First-principles data

With N12, we obtain for BaAu2BiSb (space group P21/m) a computed energy gap of 0.0 eV.
With rSCAN, we obtain for CsRbK2Cl4 (space group P2/m) a computed energy gap of 5.5 eV.
As measured, Al2Se3 (wurtzite, P63mc) at ambient pressure has a band gap of 3.1 eV (298 K). Calculations on Al2Se3 (space group Pna21) (at 1.5 GPa) with DFT (PBEsol) yield a computed energy gap of 0.9 eV.
Calculations on YBrClI (space group P-1) (uniaxially strained by -1% along [010]) with rVV10 yield a computed energy gap of 2.4 eV.
Experimentally, Cs2O (phase not stated) has a band gap of 2.0 eV (film, n-doped surface layer). Calculations on Cs2O (space group R-3m) with SCAN yield a computed energy gap of 1.4 eV.
With hybrid DFT (HSE06), we obtain for Yb4Sb2O (space group I4/mmm) (remark: 4f levels left out) a computed energy gap of 1.0 eV.
With r2SCAN-L, we obtain for Ga3Al3N5P (space group Pmm2) a computed energy gap of 0.0 eV.
Calculations on MoVPt2S8 (space group P2) (on the lattice of MoVPt2Se8) with rev-vdW-DF2 yield a computed energy gap of 0.0 eV.